DFT results

At the DFT-LDA level, Sc-site Mo (11-fold site) in ordered Sc2Te0.5Se0.5 (space group P2_1/m, No. 11) (site fraction 1/16) shows a density of states N(E) averaged over approximately EF ± 0.4 eV of 0.936 states/eV per atom. According to HSE06+D3, ZrSn2S4Se2 (space group C2/m, No. 12) has a V/N of 24.6 Å³ per atom.